DFT results

Formula & Space group & Case & Theory & Remark & Result \\
\hline
Sr-Ga compound SrGa$_{2}$ & P6/mmm & - & r2SCAN & - & atomic volume 25.7 Å^3/atom \\
CS$_{2}$(1 0 1) slab & Cmce & - & r2SCAN+rVV10 & - & surface energy 0.11 J m-2 \\
hafnium carbide Hf$_{4}$C$_{3}$ & C2/c & (0 0 1) surface plane & the study of adsorption in HSE06+D4 (starting from r2SCAN's structures) & - & energy of adsorption of CO from the D4-corrected HSE06 hybrid functional -3.48 eV \\
rubidium mercury telluride Rb$_{2}$HgTe$_{2}$ & Ibam & (0 1 0) surface plane & r2SCAN+rVV10 & - & CBM depth below vacuum (semi-local functional) 2.46 eV; VBM depth below vacuum (semi-local functional) 3.94 eV \\
TlBi2O6 & P-31m & - & r2SCAN & - & atomic volume 14.6 Å^3/atom \\
HfSiO4 & I41/amd & (100) surface & the study of adsorption in HSE06 (starting from r2SCAN's structures) & - & HSE06 adsorption energy of CO -0.38 eV; HSE06 adsorption energy of H$_{2}$O -0.95 eV; adsorption energy of CO relative to that of H$_{2}$O at the HSE06 level 0.57 eV \\
Er-Ag-In compound Er$_{6}$Ag$_{2}$In & Immm & - & r2SCAN & - & atomic volume 26.8 Å^3/atom \\
lanthanum thulium scandium oxide La$_{17}$TmSc$_{6}$O$_{36}$ & P1 & (1 0 $\bar{2}$) surface plane & r2SCAN & - & surface energy 1.14 J m-2 \\
Cu2C3Se3 & P-1 & - & r2SCAN & - & shear modulus 20 GPa; tensile modulus 52 GPa \\
Ba$_{8}$Ta$_{7}$MoO$_{16}$N$_{8}$ & P4mm & - & r2SCAN & - & heat of formation -2.54 eV atom⁻¹ \\
Pd(IO$_{3}$)$_{2}$ & Pbca & - & the RPA on parting layers (on PBEsol's orbitals, with r2SCAN+rVV10's spacing and relaxation) & - & E$_{exf}$ (RPA) 39.6 meV Å⁻² \\
TiNbGa & P63/mmc & (10-13) surface & r2SCAN & - & E$_{vac}$ − E$_{F}$ 3.97 eV \\
calcium chromium vanadium oxide Ca$_{16}$Cr$_{15}$VO$_{48}$ & P$\bar{1}$ & - & r2SCAN+U & - & crystallographic density D$_{x}$ 4.42 g/cc; energy above the convex hull of competing phases 47 meV atom⁻¹ \\
Ni2SiO4 & Fd-3m & - & r2SCAN+U & - & E(lowest collinear) − E(noncollinear) 0.6 meV per magnetic atom; noncollinear stabilization energy with the crystal structure held fixed 0.6 meV per magnetic atom; energy gain of noncoplanar order over the lowest coplanar or collinear state 0.0 meV per magnetic atom; energy gain of the lowest magnetic state found (collinear or noncollinear) over the trial's own order 1.1 meV per magnetic atom; angle between the nearest non-collinear spins 45 deg; net magnetic moment per magnetic atom with unconstrained spin directions 0.00 μB \\
GeSi$_{2}$Se$_{6}$ & C2/c & - & HSE06 & - & theoretical band-gap energy 2.08 eV \\
DyCu4Al8 & I4/mmm & - & r2SCAN & - & heat of formation -0.34 eV atom⁻¹ \\
La-Au-In compound LaAu$_{2}$In$_{4}$ & Pnma & - & BEEF-vdW & - & crystallographic density D$_{x}$ 9.45 g/cc; density of states at the Fermi level 0.39 per eV per atom \\
barium lead oxide BaPb$_{3}$O$_{4}$ & P$\bar{6}$2c & - & DD-r2SCANH with spin-orbit coupling & - & theoretical band-gap energy 3.44 eV \\
tetragonal Rh2Si2Tb & I4/mmm, no. 139 & - & r2SCAN & - & bulk modulus B$_{0}$ 166 GPa \\
orthorhombic CCePRu2 & Cmcm, no. 63 & - & r2SCAN+rVV10 & - & bulk modulus B$_{0}$ 195 GPa \\
L12 ScPt$_{3}$(2 2 1) slab & Pm$\bar{3}$m & - & r2SCAN & - & E$_{vac}$ − E$_{F}$ 4.56 eV \\
Ga3SiCN3 & Pm & - & HSE06+D3 & - & theoretical smallest valence-to-conduction band separation at the same k-point 4.03 eV; theoretical band gap including spin-orbit coupling 4.03 eV; crystallographic density D$_{x}$ 5.61 g/cc; energy above the convex hull of competing phases 40 meV atom⁻¹ \\
Y$_{4}$C$_{2}$I$_{5}$ & C2/m & - & r2SCAN+rVV10 & - & bulk modulus B$_{0}$ 36 GPa \\
magnesium tantalum nitride MgTaN$_{2}$ & R$\bar{3}$m & - & r2SCAN & - & shear modulus 165 GPa; tensile modulus 402 GPa \\
lutetium hafnium oxide Lu$_{4}$Hf$_{3}$O$_{12}$ & R$\bar{3}$ & - & r2SCAN & - & bulk modulus B$_{0}$ 172 GPa \\
Nd-Mg-Ir compound Nd$_{2}$MgIr$_{2}$ & Immm & - & r2SCAN & 4f moments left out & magnetic moment 0.00 Bohr magnetons per atom \\
barium tin oxide BaSn$_{3}$O$_{4}$ & P$\bar{6}$2c & - & HSE06 & - & Heyd–Scuseria–Ernzerhof (HSE06) bulk modulus B 38 GPa; elastic shear modulus μ at the HSE06 level 21 GPa; modulus of elasticity (HSE06) 54 GPa \\
3C-SiC & F$\bar{4}$3m & Be$_{\mathrm{Si}}$ & the study of a defect (r2SCAN, along one configuration coordinate) & - & full width at half-maximum (FWHM) of the defect-related PL band at 300 K 0.34 eV; defect Huang-Rhys factor S 5.4 \\
CuPt-ordered GaAlAs$_{2}$ & R3m & neutral V$_{\mathrm{Al}}$ & r2SCAN+rVV10 & - & M$_{tot}$(with vacancy) − M$_{tot}$(pristine) 1.37 μB \\
Sc$_{5}$Se$_{4}$S & I4/m & - & r2SCAN+rVV10 & - & shear modulus 50 GPa; tensile modulus 127 GPa \\
Mg-Pd-Au compound Mg$_{3}$Pd$_{3}$Au$_{2}$ & Pmmm & - & r2SCAN & - & heat of formation -0.62 eV atom⁻¹ \\
La2GeS & I41/amd & - & r2SCAN+rVV10 & - & atomic volume 28.0 Å^3/atom \\